Calculated properties

K2HgTe2 in C2/m by DFT-HSE06 -> formation energy -0.86 eV/atom
Ag2SiSTe2 in Cmc21 by PET-MAD-S 1.6 (machine-learned potential) -> formation energy -0.19 eV/atom
Ag5Al in P-3m1 by DFT-HSE06 (remark: doubtful: it includes the strain energy of another functional's geometry) -> formation energy -0.01 eV/atom
BaSn2O3 in Imma by MS-B86bl (remark: doubtful: it includes the strain energy of another functional's geometry) -> formation energy -1.72 eV/atom
Ba4AgZn in P4/mmm by DFT-HSE06 -> formation energy -0.14 eV/atom
FrGaS2 in C2/c by PET-MAD-S 1.6 (machine-learned potential) -> formation energy -1.23 eV/atom
NbFeS5 in P21/m, 2D sheet, layer count 1 by rVV10 -> formation energy -0.67 eV/atom
H2Al2TeSeO10 in C2 by DFT-r2SCAN -> formation energy -1.63 eV/atom
Ca4SbTe2Br in Cccm by DFT-PBEsol -> formation energy -1.55 eV/atom
Y2Ir6Al3B in P-6m2 by rSCAN (remark: doubtful: it includes the strain energy of another functional's geometry) -> formation energy -0.82 eV/atom
Co3Si4 in C2/m by DFT-HSE06 -> formation energy -0.09 eV/atom
PtSbSe in P213 by SOGGA (remark: doubtful: it includes the strain energy of another functional's geometry) -> formation energy -0.45 eV/atom
Sr3Ga2P4 in C2/c by MACE-MPA-0+D3(BJ) (machine-learned potential) -> formation energy -0.91 eV/atom
chalcopyrite ZnGeP2 in I-42d by DFT-PBEsol -> formation energy -0.21 eV/atom; vs experimental value: formation enthalpy = -96.7 kJ/mol, or -0.251 eV/atom
CaHgSn in P63mc by DFT (LDA) (remark: doubtful: it includes the strain energy of another functional's geometry) -> formation energy -0.63 eV/atom
Nb4Co4Si3Ge in P-43m by DFT-HSE06 -> formation energy -0.54 eV/atom
KIrF6 in R-3m by DFT-PBEsol -> formation energy -1.93 eV/atom
V2Ni8AlGa in P-1 by DFT (LDA) (remark: doubtful: it includes the strain energy of another functional's geometry) -> formation energy -0.33 eV/atom
InAlTe2 in R3m by PET-OMAD-S (machine-learned potential) -> formation energy -0.30 eV/atom
YFeSi in P4/nmm by DFT-r2SCAN -> formation energy -0.52 eV/atom
VZnPt7 in Imm2 by r²SCAN+rVV10 -> formation energy -0.38 eV/atom
Mg3Y3Cu2Ga in P-62m by DFT-r2SCAN -> formation energy -0.30 eV/atom
Ti3Pt2NiAl3 in P-62m by OFR2 -> formation energy -0.83 eV/atom
In3Ga2Al3P8 in Pm by DFT-r2SCAN -> formation energy -0.52 eV/atom